Calculated properties

1. HgZn3TeSe3 (Pm, monoclinic): PBEsol lowest Γ-point phonon frequency excluding acoustic modes (imaginary reported as negative) 28.73 cm⁻¹
2. DyPdBi (F-43m, cubic): PET-OMat-S (machine-learned potential) (remark: not the ground state) lowest Γ-point phonon frequency excluding acoustic modes (imaginary reported as negative) 112.7 cm⁻¹
3. Be3HgS3Se (P3m1, trigonal): BLYP+U lowest Γ-point phonon frequency excluding acoustic modes (imaginary reported as negative) 40.01 cm⁻¹
4. CsCo2P2 (I4/mmm, tetragonal), +0.8% uniaxial strain parallel to [001]: PBEsol lowest Γ-point phonon frequency excluding acoustic modes (imaginary reported as negative) 73.64 cm⁻¹